Calculated properties

* short-circuited Al(111)/wurtzite Al<sub>0.67</sub>Sc<sub>0.33</sub>N(0001)/Al(111) capacitor, 8 cation planes thick, ordered alloy with zigzag chains of the rarer cation, fcc Al strained to fit the film, abrupt single-domain model, with 2/3 N added for each outermost cation at its top interface, polarized away from the top interface: r2SCAN+rVV10 (remark: not checked against measurements) mean out-of-plane polar cation–anion displacement δ<sub>z</sub> in the bulk crystal 0.50 Å